Computed values

crystal & symmetry & system & theory & remark & result \\
\hline
In3GaAs4 & R3m & -0.8% biaxial strain in the (0001) plane & r²SCAN & - & (0001) out-of-plane strain 0.448 % \\
AlInGa2O6 & P-3m1 & - & PBE0 & - & calculated energy gap 4.62 eV \\
Zr$_2$Ag & Cmcm, #63 & - & LDA & doubtful: it includes the strain energy of another functional's geometry & ΔH$_f$ -0.01 eV/atom \\
ZnLaSb$_2$ & P4/nmm, #129 & - & PBEsol & - & calculated energy gap 0.00 eV \\
ZrNbN2 & Pmm2 & - & PET-OMAD-S (machine-learned potential) & - & V/N 11.3 Å3/atom \\
SnZnO2 & P4/nmm & - & rev-vdW-DF2 & - & V/N 17.1 Å3/atom \\
Mn$_2$SrBaO$_6$ & P$\bar{6}$m2, #187 & under uniaxial strain of +2.4% in the [1$\bar{1}$00] direction & MACE-MPA-0 (machine-learned potential) & not the ground state & V/N 14.0 Å3/atom \\
Pt2TeSe3 & P2/m & +2% biaxial strain in the (001) plane & r²SCAN+D3(BJ) & - & strain-induced change in total energy 8.831 meV/atom; average in-plane normal stress (+ tensile, − compressive) 3.305 GPa \\